Computed values

compound & symmetry & case & method & remark & defect formation energy [eV] \\
\hline
rhombohedral Ga3Al5P8 & R3m & neutral aluminum-on-phosphorus antisite defect (AlP) (site 7 of 8), 48-atom cell, from the pure elements & DFT (r2SCAN) & - & 4.47 \\
orthorhombic CaInAlS4 & Cmcm & neutral indium-on-aluminum antisite defect (InAl), 28-atom cell, from the pure elements & DFT-PBEsol & - & 1.43 \\
rhombohedral Au3InSnBi & R3 & neutral hydrogen in an interstitial position (H_{i}), 24-atom cell, from the pure elements & PET-OMat-S (machine-learned potential) & - & 0.64 \\
HfSnGe2O8 & Imm2 & neutral Hf-on-Ge antisite (site 1 of 2), 36-atom cell, from the pure elements & TPSS & doubtful: it includes the strain energy of another functional's geometry & -5.42 \\
tetragonal PtNiCu2 & I4/mmm & neutral copper-site vacancy (VCu), 32-atom cell, from the pure elements & DFT-PBEsol & - & 1.64 \\
tetragonal cadmium oxide & I4/m & neutral oxygen-site vacancy (VO), 24-atom cell, Cd-rich & optB86b-vdW & doubtful: it includes the strain energy of another functional's geometry & 0.38 \\
CuHg2GaTe4 & I-4 & neutral Te-on-Hg antisite (site 1 of 2), 32-atom cell, from the pure elements & hybrid DFT (HSE06) & doubtful: it includes the strain energy of another functional's geometry & 2.07 \\
Nb4Sn3 & I4/mmm & neutral Sn-on-Nb antisite (14-fold site), 35-atom cell, Nb-rich & hybrid DFT (HSE06) & doubtful: it includes the strain energy of another functional's geometry & 2.40 \\
tetragonal Mg3Zn2Sn & P4/mmm & neutral magnesium-on-tin antisite defect (MgSn), 54-atom cell, from the pure elements & optB88-vdW & doubtful: it includes the strain energy of another functional's geometry & 0.14 \\
elpasolite Cs2NaInBr6 & - & neutral cesium interstitial (Cs_{i}), 30-atom cell, from the pure elements & DFT (r2SCAN) & - & 0.06 \\
hexagonal Nb3V2N5 & P-6m2 & neutral nitrogen-site vacancy (v_{N}) (next to 3 Nb and 3 V), 40-atom cell, from the pure elements & DFT (r2SCAN) & - & 4.35 \\
Ga3Al5As8 & Pm & neutral As vacancy (site 3 of 8), 32-atom cell, from the pure elements & PET-OMat-S (machine-learned potential) & - & 3.52 \\
TaNb14Rh & P4/mmm & neutral Nb vacancy (site 4 of 5), 32-atom cell, from the pure elements & DFT-PBEsol & - & 2.43 \\
orthorhombic V5Mn6Al & Immm & neutral manganese-site vacancy (v_{Mn}) (next to 2 Al, 6 Mn and 6 V), 24-atom cell, from the pure elements & PET-OMat-S (machine-learned potential) & - & 2.28 \\
trigonal Zr2TiMo3N6 & P312 & neutral nitrogen-site vacancy (VN), 36-atom cell, from the pure elements & DFT-PBEsol & - & 3.28 \\
RuCo2PtAl4 & R-3m & neutral Co vacancy, 32-atom cell, from the pure elements & mBEEF & doubtful: it includes the strain energy of another functional's geometry & 1.30 \\
Pd5SnTe2 & - & neutral palladium-site vacancy (VPd) (10-fold site) in a sheet, 32-atom cell, from the pure elements & hybrid DFT (HSE06) & doubtful: it includes the strain energy of another functional's geometry & 1.55 \\
trigonal Y6GaSb2 & P31m & neutral antimony-site vacancy (VSb), 27-atom cell, from the pure elements & DFT-PBEsol & - & 3.84 \\
trigonal Sn5S6Se4 & P-3m1 & neutral sulfur-site vacancy (VS) (site 1 of 3), 45-atom cell, from the pure elements & DFT (LDA) & - & 1.54 \\
tetragonal ThRuSi3 & I4mm & neutral ruthenium-on-thorium antisite defect (RuTh), 25-atom cell, from the pure elements & r2SCAN+SOC & doubtful: it includes the strain energy of another functional's geometry & 4.16 \\
monoclinic CoI3 & C2/m & neutral cobalt-site vacancy (VCo), 32-atom cell, I-rich & r2SCAN+rVV10 & doubtful: the reference from which the result counts may be unsound & 0.44 \\
TiSnSSe3 & - & neutral sulfur-site vacancy (VS) (3-fold site) in a sheet, 36-atom cell, from the pure elements & DFT-PBEsol & - & 0.98 \\
Sc4PAsBi2 & P2/m & neutral Sc vacancy (next to 2 As, 3 Bi and 1 P), 32-atom cell, from the pure elements & PET-MAD-S 1.6 (machine-learned potential) & - & 3.30 \\
monoclinic CaY2Rh9 & C2/m & neutral carbon in an interstitial position (C_{i}), 36-atom cell, from the pure elements & DFT (r2SCAN) & - & 1.18 \\